Calculated properties

- regular Si-O bond near the interface of HfO2/SiO2 on Si0.75Ge0.25(001) strained to Si, 0.5 Å into the amorphous SiO2 from interface 1, the upper (001) face of Si0.75Ge0.25 against SiO2, total charge 0, reaction: Si-O + NH3 → Si-NH2 + H-O: HSE06 + transition-state theory with a kT/h prefactor (remark: one path at one site in one model; may include a change elsewhere in the stack; not checked against measurements) log10 of the forward rate constant (s⁻¹) from the ZPE-corrected barrier at 125 °C -24.4, log10 of the forward rate constant (s⁻¹) from the ZPE-corrected barrier at 400 °C -8.9
- an O vacancy near the interface of amorphous Al2O3 on amorphous InGaZn4O7, 5.1 Å into the amorphous Al2O3 from interface 2, total charge +1, reaction: H in the O vacancy → the vacancy + H on a nearby anion: r2SCAN + transition-state theory with a kT/h prefactor (remark: one path at one site in one model; may include a change elsewhere in the stack; not checked against measurements) log10 of the forward rate constant (s⁻¹) from the ZPE-corrected barrier at 125 °C -17.7, log10 of the forward rate constant (s⁻¹) from the ZPE-corrected barrier at 400 °C -4.9, log10 of the ZPE-corrected reverse rate constant in s⁻¹ at 125 °C 3.0, log10 of the ZPE-corrected reverse rate constant in s⁻¹ at 400 °C 7.3
- •Si≡O3 defect near the SiO₂/Si(110) interface, 4.3 Å into the amorphous SiO2 from interface 2, total charge 0, reaction: Si• + HF → Si-F + H: r2SCAN+rVV10 + transition-state theory with a kT/h prefactor (remark: one path at one site in one model; the released atom ends up bonded, not free; may include a change elsewhere in the stack; the reactants have a lower arrangement; not checked against measurements) log10 of the forward rate constant (s⁻¹) from the ZPE-corrected barrier at 125 °C 10.2, log10 of the forward rate constant (s⁻¹) from the ZPE-corrected barrier at 400 °C 11.5
- near-interface Si dangling bond with one Ge and two Si back-bonds at SiO₂-covered Si₀.₅Ge₀.₅(001) strained to Si, 0.8 Å into the Si0.5Ge0.5 from interface 2, total charge 0, reaction: Si• + H2 → Si-H + H: r2SCAN+rVV10 + transition-state theory with a kT/h prefactor (remark: one path at one site in one model; the released atom ends up bonded, not free; the same calculation in HSE06 missed its lab check) log10 of the forward rate constant (s⁻¹) from the ZPE-corrected barrier at 125 °C 1.3, log10 of the forward rate constant (s⁻¹) from the ZPE-corrected barrier at 400 °C 6.3
- unsaturated bond on a Si atom bonded to three other Si atoms, close to the interface of HfO₂ on Si(001), 0.6 Å into the Si from interface 1, the upper (001) face of Si against HfO2, total charge 0, reaction: Si• + H2O → Si-OH + H: HISS + transition-state theory with a kT/h prefactor (remark: one path at one site in one model; the released atom ends up bonded, not free; an end point may not be fully relaxed; more than one step, with one saddle converged; not checked against measurements) log10 of the forward rate constant (s⁻¹) from the ZPE-corrected barrier at 125 °C -4.9, log10 of the forward rate constant (s⁻¹) from the ZPE-corrected barrier at 400 °C 2.6, log10 of the ZPE-corrected reverse rate constant in s⁻¹ at 125 °C -1.3, log10 of the ZPE-corrected reverse rate constant in s⁻¹ at 400 °C 4.7
- a Si dangling bond (backed by two Si and one O) near the interface of Al2O3 on Si(001), 0.6 Å into the Si from interface 1, the upper (001) face of Si against Al2O3, total charge +1, reaction: Si-H + H in a bond of the channel → bare Si + H2: r2SCAN + transition-state theory with a kT/h prefactor (remark: one path at one site in one model; an end point may not be fully relaxed; more than one step, with one saddle converged; the same calculation in HSE06 missed its lab check) log10 of the forward rate constant (s⁻¹) from the ZPE-corrected barrier at 125 °C 3.0, log10 of the forward rate constant (s⁻¹) from the ZPE-corrected barrier at 400 °C 7.3
- missing O atom near the interface of amorphous Al₂O₃ with amorphous InGa₃Zn₂O₈, 5.1 Å into the amorphous Al2O3 from interface 2, total charge 0, reaction: the O vacancy + H2 → 2 H on its cations: r2SCAN+rVV10 + transition-state theory with a kT/h prefactor (remark: one path at one site in one model; the reactants have a lower arrangement; not checked against measurements) log10 of the forward rate constant (s⁻¹) from the ZPE-corrected barrier at 125 °C 3.3, log10 of the forward rate constant (s⁻¹) from the ZPE-corrected barrier at 400 °C 7.5
- oxygen vacancy (V_O) in the vicinity of the HfO₂/Ge(001) interface, 0.4 Å into the amorphous HfO2 from interface 1, the upper (001) face of Ge against HfO2, total charge +1, reaction: H in the O vacancy → the vacancy + H on a nearby anion: HSE06 + transition-state theory with a kT/h prefactor (remark: one path at one site in one model; may include a change elsewhere in the stack; not checked against measurements) log10 of the forward rate constant (s⁻¹) from the ZPE-corrected barrier at 125 °C 4.5, log10 of the forward rate constant (s⁻¹) from the ZPE-corrected barrier at 400 °C 8.2, log10 of the ZPE-corrected reverse rate constant in s⁻¹ at 125 °C -11.4, log10 of the ZPE-corrected reverse rate constant in s⁻¹ at 400 °C -1.3